DFT (r2SCAN) gives TiV3Ga2C2 (P3m1) a volume of 12.2 Å³ per atom.

r2SCAN+rVV10 gives PdGeTe4 (P2/m) a volume of 25.5 Å³ per atom.